Compound	Symmetry	System	Theory	Ionization potential [eV]	experiment
TaMoReS6	-	neutral S vacancy (next to 1 Re and 2 Ta) in a sheet, 27-atom cell	DFT (PBEsol)	5.59	-
Cs2PbF6(11-20)	P-3m1	film 12.8 angstroms in thickness	HSE06 hybrid DFT	9.40	-
Rb2ZnAsH(100)	P21/m	film 13.4 angstroms in thickness	HSE12s	2.57	-
MoTlOCl4	C2	sheet, 2 layers	MS-PBEl	6.25	-
Sr2Zn3O5(010)	Immm	film 8.4 angstroms in thickness	r2SCAN meta-GGA	4.51	-
PbFCl-type terbium oxychloride(100)	-	film 3.9 angstroms in thickness	HSE06 hybrid DFT	7.36	-
gamma-cuprous iodide(110)	-	film 6.3 angstroms in thickness	r2SCAN meta-GGA	5.04	CuI (F-43m): ionisation energy 6 eV (photoemission threshold)
Ga3AlPSb3(11-20)	P3m1	film 6.3 angstroms in thickness	DFT (PBEsol)	5.01	-
Al2SbBi	I-42d	(110) surface, 17.7 Å film	HSE06 hybrid DFT	4.91	-
GaAl4P2As3(100)	Imm2	film 7.9 angstroms in thickness	HSE06 hybrid DFT	5.88	-
In4GaPSb4(010)	Cm	film 4.5 angstroms in thickness	HSE06 hybrid DFT	5.29	-
LaTlSSe(11-20)	R3m	film 10.7 angstroms in thickness	rMS-RPBEl	4.11	-